Calculated properties

formula & case & theory & remark & E$_{B}$(C 1s) (E$_{F}$ = 0, calibrated to one experimental line) [eV] \\
\hline
Cu(111) (clean surface) & C atom (bonded to O and Co, and to Cu of the surface; one of 4 alike) of intact adsorbed Co2(CO)8, areal coverage of 1.14 per square nanometer & r²SCAN ΔSCF on r²SCAN+rVV10 geometries & its lab check passed, but had no case like this; at best metastable, as a reacted form is lower & 285.82 \\